r2SCAN run on NaCl-type cadmium telluride finished: D(E) averaged from about 0.4 eV below to about 0.4 eV above E_F = 0.414 states/eV per atom
r²SCAN+SOC run on Zn₂Ru₂Y₄BC (space group P4/mmm), superlattice with 1/1 periodicity finished: D(E) averaged from about 0.4 eV below to about 0.4 eV above E_F = 0.445 states/eV per atom
PBEsol run on AuNi₂YLa (space group Pmma), superlattice with 2/2 periodicity finished: D(E) averaged from about 0.4 eV below to about 0.4 eV above E_F = 0.733 states/eV per atom
LDA run on FePt4Pd3 (space group I4/mmm) finished: D(E) averaged from about 0.4 eV below to about 0.4 eV above E_F = 1.798 states/eV per atom, maximum site-projected spin moment = 0.000 μB, spin polarisation near the Fermi level = -11.39 %
HSE06 run on Co3Pt (space group I4/mmm) finished: D(E) averaged from about 0.4 eV below to about 0.4 eV above E_F = 0.420 states/eV per atom, spin polarisation near the Fermi level = -54.26 %, maximum site-projected spin moment = 2.170 μB
MS-B86bl run on ordered Mg₀.₅Zn₀.₅PbBi₂ (space group P4/mmm), superlattice with 2/2 periodicity finished: D(E) averaged from about 0.4 eV below to about 0.4 eV above E_F = 0.508 states/eV per atom
PBEsol run on Ti₂Ge (space group I4/mcm) (remark: doubtful: the average over energy may be far from the value at the Fermi level itself, and can even change the other way) finished: D(E) averaged from about 0.4 eV below to about 0.4 eV above E_F = 0.661 states/eV per atom
PBEsol run on FeCoYGe₂ (space group I4̄m2) finished: D(E) averaged from about 0.4 eV below to about 0.4 eV above E_F = 0.716 states/eV per atom
PBEsol run on ordered Ba₀.₂₅Sr₀.₇₅InAs (space group I4mm) finished: D(E) averaged from about 0.4 eV below to about 0.4 eV above E_F = 0.346 states/eV per atom
r2SCAN run on InCoMn₂ (space group F4̄3m) (remark: not the ground state) finished: D(E) averaged from about 0.4 eV below to about 0.4 eV above E_F = 0.737 states/eV per atom, spin polarisation near the Fermi level = -45.11 %, maximum site-projected spin moment = 3.727 μB
PBEsol run on Sn₄Ni₂Au₂PdCu (space group P3m1), superlattice with 2/2 periodicity finished: D(E) averaged from about 0.4 eV below to about 0.4 eV above E_F = 0.363 states/eV per atom
AM05 run on CuRh₂W (space group I4/mmm) finished: D(E) averaged from about 0.4 eV below to about 0.4 eV above E_F = 0.502 states/eV per atom
PBEsol run on MnZr₄ (space group I4/m) finished: D(E) averaged from about 0.4 eV below to about 0.4 eV above E_F = 1.144 states/eV per atom
r2SCAN run on ordered Ba₀.₅Sr₀.₅FeCoP₂ (space group C222), superlattice with 1/1 periodicity finished: D(E) averaged from about 0.4 eV below to about 0.4 eV above E_F = 0.434 states/eV per atom
PBEsol run on Ag₆Cu₄ScZr (space group Pmm2), superlattice with 1/1 periodicity finished: D(E) averaged from about 0.4 eV below to about 0.4 eV above E_F = 0.503 states/eV per atom
PBEsol run on BiZn₂CdSb (space group P3̄m1), superlattice with 2/2 periodicity finished: D(E) averaged from about 0.4 eV below to about 0.4 eV above E_F = 0.328 states/eV per atom